Calculated properties

Calculations on SrSc4Al5 in P4/mmm with r²SCAN yield an unscreened Drude plasma energy of 3.12 eV, a minimum unscreened ħω_p over polarizations of 1.09 eV, a lowest bulk plasmon energy of 13.53 eV, a plasmonic quality factor −ε1/ε2 at 633 nm of 0.02, a total solar absorptance of an opaque surface of 43 % and a visible light transmittance of a 10 nm film of 19 %.
With r²SCAN, we obtain for FeAu5 in C2/m a density of states at the Fermi level with spin-orbit coupling of 0.43 per eV per atom.
With r2SCAN+rVV10, we obtain for CsCd2InCl6 in Cmcm a Vzz(Cs) of -3.08 ×10²¹ V/m², a η of the EFG at Cs of 0.83, a Cs quadrupolar coupling magnitude of 0.256 MHz, a highest Cs NQR frequency of 0.051 MHz, a Vzz(Cd) of -17.8 ×10²¹ V/m² and a η of the EFG at Cd of 0.06.
With r²SCAN, we obtain for Sr2RhGa3 in P63/mmc a Vzz(Sr) of 3.76 ×10²¹ V/m², a η of the EFG at Sr of 0.00, a Sr quadrupolar coupling magnitude of 27.8 MHz, a highest Sr NQR frequency of 4.63 MHz, a Vzz(Rh) of -2.64 ×10²¹ V/m² and a η of the EFG at Rh of 0.00.
With r²SCAN, we obtain for La2Cu3AlGe4 in P-4m2 (remark: metallic, and in good metals electrons carry most of the heat) a Pugh's ratio B/G of 1.93, a P-wave velocity VP of 4.81 km/s, a transverse sound velocity of 2.66 km/s, a mean sound velocity vm of 2.96 km/s, a characteristic Debye temperature Θ of 333 K and an amorphous limit of the lattice thermal conductivity of 0.80 W/m·K.
Calculations on CeScSi-type TbTiGe with r²SCAN yield a mean imaginary dielectric constant ε₂ due to interband transitions at wavelengths of 800 to 2500 nm of 19.
With r²SCAN, we obtain for the 99Ru Mössbauer spectrum of La4RuSn2 in C2/m a ruthenium isomer shift referenced to metallic ruthenium of 0.27 mm/s, a nuclear quadrupole coupling constant of ruthenium of 0.98 mm/s, a Vzz(Ru) of 12.6 ×10²¹ V/m² and a η of the EFG at Ru of 0.84.
Calculations on Ta2Co3Si in P63/mmc with r²SCAN yield a Ta 5d PDOS at EF (states/eV/Ta atom) of 1.05, a Co 3d PDOS at EF (states/eV/Co atom) of 0.91 and a Si 3p PDOS at EF (states/eV/Si atom) of 0.16.
With r²SCAN, we obtain for Rb3In3RhO8 in R-3m a Rh–O nearest-neighbor distance of 2.04 Å, an In–O nearest-neighbor distance of 2.18 Å and a Rb–O nearest-neighbor distance of 2.84 Å.
With r²SCAN, we obtain for Y3Cu8Al3 in Immm an ε2 at 0.5 eV excluding the intraband (Drude) term of 105, an ε2 at 0.75 eV excluding the intraband (Drude) term of 69, an ε2 at 1 eV excluding the intraband (Drude) term of 49, an ε2 at 1.25 eV excluding the intraband (Drude) term of 38, an ε2 at 1.5 eV excluding the intraband (Drude) term of 28 and an ε2 at 2 eV excluding the intraband (Drude) term of 14.
Calculations on IrIn4S2 in C2/m with r2SCAN+rVV10 yield an optical dielectric constant (real part, 633 nm) of 5.6 and an imaginary dielectric function ε2(633 nm) of 7.0.
Calculations on Ca2Pt2Ga in Immm with r²SCAN yield a hyperbolic bandwidth of 0.00 eV and a mean imaginary dielectric constant ε₂ due to interband transitions at wavelengths of 800 to 2500 nm of 27.